1. LaOH [F-43m]: r2SCAN+rVV10 E_f -2.43 eV/atom
2. Pd7MgAs2Te2 [No. 139], neutral Te_{Pd} defect (6-fold site), relative to the pure elements, supercell of 24 atoms: PBEsol formation energy E_f 1.88 eV
3. Pt3S2Se2Te2 [P3m1]: HSE06+D3(BJ) mean density of states in a window of roughly ±0.4 eV centred on E_F 0.253 states/eV per atom
4. Cd3Hg2Zn3S8 [P3m1], neutral S vacancy (site 6 of 8), 48-atom cell, from the pure elements: r2SCAN formation energy E_f 3.86 eV
5. VTa5C3 [No. 156], neutral vanadium-on-Ta antisite defect (site 3 of 5), 36-atom simulation cell: r2SCAN+SOC mean density of states in a window of roughly ±0.4 eV centred on E_F 0.307 states/eV per atom
6. SbAs3N4O4 [No. 1]: PBEsol total (electronic + ionic) dielectric constant 8.1
7. NiCo3Mn4 [No. 139]: HSE06 computed band-gap energy 0.00 eV
8. Ga6AlAs5Sb2 [I-4m2]: HSE06 computed largest eigenvalue gap in the neighborhood of the Fermi level 1.079 eV, computed gap between the highest occupied and lowest unoccupied levels 1.079 eV